DFT results

With r2SCAN, we obtain for the (101) BaO₆Sc₂Sr₂ surface in I4/mmm (4.0 Å thick film) an electron affinity (EA) of 1.3 eV. With HSE06, we obtain for the (110) surface of CoPt in P4/nmm (7.6 Å film) (remark: doubtful: the cells may be in different spin or electronic states, so their differences needn't come from the stated change) a net spin moment of 1.3 μB/atom. Calculations on GaInN₅OSc₄ in Cm (far configuration) with HSE06 yield a calculated E_LUMO − E_HOMO of 0.000 eV. Calculations on the (110) CoIr₃Si₂ surface in Pmc2₁ (3.5 Å thick film) with r2SCAN yield a calculated band gap of 0.0 eV. Calculations on FeCo4 in P-3m1 with r2SCAN yield a DOS within ~0.4 eV of E_F of 0.747 states/eV per atom, a spin polarization near the Fermi level of -66.10 % and a largest on-site spin moment of 2.843 Bohr magnetons. Calculations on ordered Hf₀.₅Ti₀.₅ZrCoSi₂ in C222 with r2SCAN yield an enthalpy of formation of -0.5 eV per atom. Calculations on a (010)-oriented surface of scotlandite (lead(II) sulfite) (5.3 Å thick film) with HSE06@PBE yield an ionization potential of 6.9 eV. With HSE06, we obtain for ordered In₀.₅Ga₀.₅P₀.₇₅As₀.₂₅ in P3m1 a calculated lowest direct bandgap of 0.961 eV. Calculations on OSc₂ in P-3m1 with vdW-DF3-opt1 yield a calculated band gap of 0.0 eV. With MS-PBEl, we obtain for Al₅NiY in P4/mmm a DOS within ~0.4 eV of E_F of 0.325 states/eV per atom. With SevenNet-l3i5 (machine-learned potential), we obtain for a 2D sheet of S₆Se₄Sn₃Ti₂ in C2/m (layer number N = 1) (remark: doubtful: it includes the strain energy of another functional's geometry) an enthalpy of formation of -0.7 eV per atom. With PET-OMat-S (machine-learned potential), we obtain for Al₂Ni₄ScTi in P4/mmm an atomic volume of 13 Å3/atom. Calculations on a neutral aluminum-on-zinc antisite (next to 2 Al and 10 Zn) in AlZn₇ in Fm-3m (supercell of 32 atoms) with PBEsol yield a DOS within ~0.4 eV of E_F of 0.312 states/eV per atom. With r2SCAN+D3(BJ), we obtain for a substitutional arsenic impurity at the tellurium site (site 3 of 4) in MgS₃Te₄Zn₆ in Cm (sublattice concentration 1/12) a calculated largest E_g near the Fermi energy of 1.539 eV and a calculated E_LUMO − E_HOMO of 0.000 eV. Calculations on a substitutional germanium impurity at the arsenic site (site 4 of 5) in ordered In₀.₇₅Ga₀.₂₅As in Amm2 (sublattice concentration 1/16) with PBEsol yield a ΔE_sub of 1.1 eV. With rVV10, we obtain for a neutral technetium interstitial in Cl₆CoTc in P-31m (supercell of 24 atoms) a cell spin magnetic moment of 9 Bohr magnetons and a largest on-site spin moment of 2.292 Bohr magnetons. Calculations on a substitutional bismuth impurity at the silicon site in Ni₆SbSi in P4/mmm (sublattice concentration 1/4) with HSE06 yield a ΔE_sub of 2.5 eV. Calculations on W substituting for Mn in PtMn in P4/mmm (1 in 16) with PBEsol (remark: not the ground state) yield a DOS within ~0.4 eV of E_F of 0.783 states/eV per atom, a spin polarization near the Fermi level of 10.37 %, a cell spin magnetic moment of 59.08 Bohr magnetons and a largest on-site spin moment of 3.706 Bohr magnetons. With r2SCAN, we obtain for the (100) La₅NiTe₂ surface in Pbam (12.1 Å thick film) a DOS within ~0.2 eV of E_F of 1.259 states/eV per atom. Calculations on a neutral vacancy on the aluminum sublattice in ordered In₀.₇₅Al₀.₂₅P in I-42m (supercell of 32 atoms) with PBEsol yield an avg. 1NN radial relaxation around the defect (+ outward, − inward) of -0.238 Å and a maximum change in position of a host atom of 0.244 Å. With SCAN+rVV10, we obtain for the (010) ordered Mg₀.₅Cd₀.₅S surface in Pmmn (15.9 Å thick film) an electron affinity (EA) of 3.8 eV. Calculations on MoNbS₂Se₂ in Pm with r2SCAN+rVV10 yield an a-axis length of 5.752 Å, a b-axis length of 3.315 Å and a c lattice constant of 12.70 Å. Calculations on the (110) CrRh₈ surface in I4/mmm (11.3 Å thick film) with r2SCAN yield an E_vac − E_F of 4.9 eV. Calculations on the (010) AsIn₅N₂Sb₂ surface in Cm (6.0 Å thick film) with r2SCAN yield a calculated lowest direct bandgap of 0.685 eV. With HSE06, we obtain for the (010) ordered Mg₀.₂Cd₀.₂Zn₀.₆Te surface in Cm (6.6 Å thick film) a specific surface energy of 0.3 J/m2. Calculations on a substitutional gold impurity at the silver site in AgIn in P6/mmm (sublattice concentration 1/18) with SG4 yield a DOS within ~0.4 eV of E_F of 0.362 states/eV per atom. Calculations on the (10-10) AlPtU surface in P-62m (17.8 Å thick film) with LDA yield a net spin moment of 0.7 μB/atom. Calculations on the (10-10) surface of InSbTe2 in R-3m (5.1 Å film) with HSE06 (remark: doubtful: it includes the strain energy of another functional's geometry) yield a specific surface energy of 0.2 J/m2. Calculations on a neutral vacancy on the oxygen sublattice in O₆Pt₂Sr in P-31m (supercell of 27 atoms) with SG4 yield a DOS within ~0.4 eV of E_F of 0.738 states/eV per atom. With MACE-MPA-0 (machine-learned potential), we obtain for Br₄CoCu₂ in I-42m a lowest zone-centre optic mode frequency (negative when imaginary) of 43.82 1/cm. Calculations on CoCu2Al3 in P3m1 with PBEsol yield an elastic constant C13 of 75.08 GPa, an elastic constant C33 of 275.9 GPa, an elastic constant C44 of 55.12 GPa, a largest on-site spin moment of 0.556 Bohr magnetons, a ν_VRH of 0.305 and a longitudinal sound speed in the polycrystalline material of 6.015 km s⁻¹. With r2SCAN+SOC, we obtain for a neutral cesium interstitial in Ag₃Cs₃P₂ in R-3m (32-site supercell, all Δμ = 0 relative to the elemental phases) (remark: doubtful) an E_f of 2.5 eV.